Ga2Al2NAs3 (P3m1) by HSE06 → calculated electronic band gap 0.00 eV
VW₇ (P4/mmm, No. 123) by PBEsol → incompressibility 310 GPa
CuSiBiS (R3m, No. 160) by PBEsol (remark: without LO-TO splitting) → highest-frequency Γ mode without LO–TO splitting 508 1/cm
Ag₂CdSiSe₄ (I4̄2m, No. 121) by r2SCAN (remark: without LO-TO splitting) → highest-frequency Γ mode without LO–TO splitting 408 1/cm
Zr₂NbMo₃ (R3̄m, No. 166) by HSE06 → single-crystal elastic constant C33 288.9 GPa, single-crystal elastic constant C44 57.76 GPa, Poisson's ratio (Voigt–Reuss–Hill average) 0.346, longitudinal acoustic velocity (polycrystalline average) 5.768 km s⁻¹, transverse sound velocity v_t of the polycrystalline aggregate 2.802 km s⁻¹, Debye characteristic temperature from elastic data 354.5 K
ordered NiGe₀.₅Si₀.₅ (P2₁/m, No. 11), (001) plane strained biaxially by +2%, remaining dimensions unchanged by PBEsol → average DOS within approximately ±0.2 eV of the Fermi level 0.274 states/eV per atom, strain energy per atom 11.81 meV atom⁻¹, mean in-plane stress (negative in compression) 7.285 GPa
BaSrCu₂S₂F₂ (P4mm, No. 99) by LDA (remark: doubtful) → average electron effective mass 0.51 m_0
ScNiCr2O6 (R3), -3.6% uniaxial strain along [11-20] by SOGGA → average DOS within approximately ±0.2 eV of the Fermi level 0.486 states/eV per atom, degree of spin polarisation around E_F 99.95 %, max. atomic spin moment m_s 2.468 Bohr magnetons
PdCuGa₂ (P4/mmm, No. 123) by HSE06 (remark: without LO-TO splitting) → highest-frequency Γ mode without LO–TO splitting 199 1/cm
Pd₆AuPt (P4/mmm, No. 123) by PBEsol → volume 14.9 Å^3/atom
Ta₃V₃In₂ (I4mm, No. 107) by MACE-MPA-0 (machine-learned potential) → min. optical phonon freq. at Γ (imag. as negative) 78.20 1/cm
As₄GeS₈ (F4̄3m, No. 216), pressurized to 4.5 GPa by PET-OMAD-S (machine-learned potential) → volume 20.3 Å^3/atom